First-principles data

| Formula | Space group | Case | Functional | Result |
|---|---|---|---|---|
| HfVSe2Te2 | Pm | sheet, 1 layer | PBE+D3(BJ) | average nearest-neighbor distance 2.622 Å; vertical distance between the top and bottom atoms 3.447 Å; unit-cell parameter a 3.648 Å; lattice parameter b 6.269 Å |
| L12 Pd3Fe | - | (111) surface plane, d_slab = 4.4 Å | PBEsol | average nearest-neighbor distance 2.559 Å; slab thickness between the outermost nuclei 2.240 Å; smallest interatomic separation 2.559 Å |